Computed values

Task: estimate the r2SCAN meta-GGA result for NbMn2 Laves phase.
Answer: cohesive energy 4.34 eV/atom

Task: estimate the r2SCAN meta-GGA result for BaV2O6·H2O (space group P2_12_12_1, orthorhombic).
Answer: cohesive energy 5.38 eV/atom

In the lab, CaBr2 (Pnnm) shows a cohesive energy of 257.3 kcal/mol (experimental atomization energy per formula unit).
Task: estimate the diffusion Monte Carlo result for CaCl2-type CaBr2 (space group Pnnm) (on the r2SCAN+rVV10 structure).
Answer: cohesive energy 3.92 eV/atom

Measurements on AlSb (F-43m) find a cohesive energy of 694 kJ/mol (zincblende, 298 K, atomization enthalpy from thermochemical data).
Q: What does r2SCAN+rVV10 give for B3 AlSb?
A: The cohesive energy is 3.51 eV/atom.

Task: estimate the r2SCAN meta-GGA result for Rb3Nb2AsSe11 (space group Cc, monoclinic).
Answer: cohesive energy 3.57 eV/atom

Task: estimate the r2SCAN+rVV10 result for alpha-MoSi2 (space group I4/mmm).
Answer: cohesive energy 5.71 eV/atom

Task: estimate the r2SCAN+rVV10 result for iridarsenite (IrAs2) (space group P21/c).
Answer: cohesive energy 5.13 eV/atom

Task: estimate the r2SCAN meta-GGA result for Pb2MnO4 (space group P-42_1c, tetragonal).
Answer: cohesive energy 4.48 eV/atom